DFT results

Within HSE06 hybrid DFT, CdZnIn₄O₈ (No. 160) (-0.8% biaxial strain in the (0001) plane) is found to have a lowest optical phonon at the zone centre (negative if imaginary) of 84.73 cm⁻¹.
Within DFT (PBEsol), TiNbWAl (No. 99) is found to have a lowest optical phonon at the zone centre (negative if imaginary) of 154.7 cm⁻¹, a resistivity from phonons at 300 K (in the basal plane) of 37.14 μΩ cm, a resistivity from phonons at 300 K (along c) of 55.39 μΩ cm, an electron-phonon coupling constant λ of 0.492 and an electrons' mean free path at 300 K of 6.119 nm.